With DFT (r2SCAN), we obtain for the (110) surface of As8 Cd3 Mg1 Si4 in P1, no. 1 a surface formation energy of 0.60 J/m².
Calculations on Ag3 Pd4 Zn1 in P4/mmm, no. 123 with DFT (r2SCAN) yield a magnetic moment of 0.00 μB/atom.